{"formula": "AlZnSrSi2", "sg": "P3m1", "case": "(11-20) face, 6.2 Å film", "xc": "SevenNet-l3i5 (machine-learned potential)", "surface energy [J m-2]": 0.80}
{"formula": "karrooite (Ti2MgO5)", "sg": "Cmcm", "case": "(001) face, 15.2 Å film", "xc": "DFT (PBE)", "surface energy [J m-2]": 1.06}
{"formula": "Al3Ni", "sg": "P2_1/m", "case": "(010) face, 4.3 Å film", "xc": "DFT (PBE)", "remark": "doubtful: it includes the strain energy of another functional's geometry", "surface energy [J m-2]": 1.38}
{"formula": "ordered In0.5Al0.5Sb0.5As0.5", "sg": "P3m1", "case": "(11-20) face, 6.6 Å film", "xc": "PET-MAD-S 1.6 (machine-learned potential)", "surface energy [J m-2]": 0.57}
{"formula": "wurtzite BN", "case": "(10-10) face, 11.0 Å film", "xc": "WC", "remark": "doubtful: it includes the strain energy of another functional's geometry", "surface energy [J m-2]": 2.24}
{"formula": "NiCo2Si6", "sg": "Immm", "case": "(100) face, 5.6 Å film", "xc": "DFT (PBE)", "remark": "doubtful: it includes the strain energy of another functional's geometry", "surface energy [J m-2]": 1.65}
{"formula": "MgZnO2", "sg": "Cmmm", "case": "(010) surface, 7.8 Å film", "xc": "DFT (PBEsol)", "surface energy [J m-2]": 3.22}
{"formula": "SnFe3", "sg": "Fm-3m", "case": "(110) face, 6.3 Å film", "xc": "DFT (PBEsol)", "surface energy [J m-2]": 1.79}
{"formula": "NiCoSi2", "sg": "Pmc2_1", "case": "(010) face, 11.5 Å film", "xc": "PET-OMat-S (machine-learned potential)", "surface energy [J m-2]": 2.89}
{"formula": "Zr2CN", "sg": "R-3m", "case": "(10-10) face, 5.7 Å film", "xc": "DFT (PBEsol)", "surface energy [J m-2]": 3.44}
{"formula": "Bi2Ca4O", "sg": "I4/mmm", "case": "(100) face, 4.7 Å film", "xc": "DFT (PBEsol)", "surface energy [J m-2]": 0.73}
{"formula": "Ag2BaAs2", "sg": "I4/mmm", "case": "(100) face, 4.5 Å film", "xc": "PET-MAD-S 1.6 (machine-learned potential)", "surface energy [J m-2]": 0.76}
{"formula": "AlMg", "sg": "Fd-3m", "case": "(001) face, 6.4 Å film", "xc": "DFT-LDA", "remark": "doubtful: it includes the strain energy of another functional's geometry", "surface energy [J m-2]": 0.96}
{"formula": "InB3P2Sb2", "sg": "R3m", "case": "(11-20) face, 7.4 Å film", "xc": "PBE+D3(BJ)", "remark": "doubtful: it includes the strain energy of another functional's geometry", "surface energy [J m-2]": 0.89}
{"formula": "In4NP3", "sg": "R3m", "case": "(11-20) face, 4.1 Å film", "xc": "DFT (PBEsol)", "remark": "doubtful: it includes the strain energy of another functional's geometry", "surface energy [J m-2]": 0.50}
{"formula": "Al2NiRu", "sg": "P4/mmm", "case": "(110) face, 4.2 Å film", "xc": "DFT (PBE)", "remark": "doubtful: it includes the strain energy of another functional's geometry", "surface energy [J m-2]": 2.02}